DFT results

Within HSE06, Ba$_3$LaO$_4$ in C2/m (ε$_{biax}$ = -3% in the (001) plane) is found to have a D(E) averaged from about 0.2 eV below to about 0.2 eV above E$_F$ of 0.212 states/eV per atom, a strain energy of 18.92 meV/atom and a mean biaxial stress (tension positive) of -5.368 GPa.
Within PBEsol, CaF$_6$KSc in P$\bar{6}$ is found to have a theoretical bandgap energy of 6.2 eV.
Within r2SCAN, AgCu$_2$Mo in P4/mmm (at the lattice parameters of MoPt$_2$Ag) is found to have a D(E) averaged from about 0.2 eV below to about 0.2 eV above E$_F$ of 0.611 states/eV per atom, a mean Fermi speed of 4.184 10⁵ m/s, a Drude plasma energy ħω_p averaged over directions of 5.145 eV, an ω$_p$ (basal plane) of 5.803 eV, an orientation-averaged ρλ product of 11.10 10⁻¹⁶ Ω m² and an in-plane ρ$_0$ × λ (⊥ c) of 9.010 10⁻¹⁶ Ω m².
SSeSn$_2$Te$_2$ in P3m1 was studied in optB86b-vdW, where its mean atomic volume equals 27 A^3/atom.
AuCCrSc$_2$ in P4/mmm (pressurized to 4 GPa) was studied in PBEsol, where its mean atomic volume equals 15 A^3/atom.
Within PBEsol, Au$_2$In$_2$Sb in P$\bar{3}$m1 (remark: without LO-TO splitting) is found to have a highest-frequency Γ mode without LO–TO splitting of 137 1/cm.
Within PET-OMat-S (machine-learned potential), MnRhPtIn in F-43m (remark: doubtful: the cell is unstable against strain in DFT) is found to have an elastic constant C$_{11}$ of 135.8 GPa, an elastic constant C$_{12}$ of 166.1 GPa and an elastic constant C$_{44}$ of 84.10 GPa.
K2LiAlH6 in Fm-3m was studied in PET-OMat-S (machine-learned potential), where its mean atomic volume equals 12 A^3/atom.
CoIrRuW in Pmmm was studied in SevenNet-0 (machine-learned potential), where its isotropic shear modulus μ (Hill approximation) equals 80.25 GPa, its Young's modulus (Voigt–Reuss–Hill average) equals 219.9 GPa, its Hill-averaged Poisson ratio equals 0.370, its longitudinal acoustic velocity (polycrystalline average) equals 4.894 km s⁻¹, its transverse sound velocity v$_t$ of the polycrystalline aggregate equals 2.223 km s⁻¹ and its Debye characteristic temperature from elastic data equals 311.8 K.
CaCd$_2$S$_4$Zn in R3m was studied in LDA (remark: without LO-TO splitting), where its highest-frequency Γ mode without LO–TO splitting equals 352 1/cm.
Within AK13, AsNaTe$_2$ in R3m is found to have a directionally averaged hole effective mass (harmonic mean) of 0.669 m0.
Y2MnFe3Al4C2 in #69 was studied in r2SCAN, where its mean atomic volume equals 14 A^3/atom.
Within PBEsol, CaPd2Sn in R-3m (+3% uniaxial strain along [1-100]) (remark: without LO-TO splitting) is found to have a highest-frequency Γ mode without LO–TO splitting of 232 1/cm.
HfNbSn in Fmm2 was studied in HSE06, where its D(E) averaged from about 0.4 eV below to about 0.4 eV above E$_F$ equals 0.676 states/eV per atom, its highest Gamma-point phonon wavenumber of the calculated cell equals 207.7 1/cm and its ΔH$_{mix}$ relative to Nb$_2$Sn (I4/mmm) and Hf$_2$Sn (I4/mmm) equals 36.81 meV/atom.
Nb$_4$Pt in Fmmm was studied in PBEsol, where its mean atomic volume equals 17 A^3/atom.
Ca$_2$H$_2$Se in I4/mmm was studied in BEEF-vdW (remark: without LO-TO splitting), where its highest-frequency Γ mode without LO–TO splitting equals 1005 1/cm.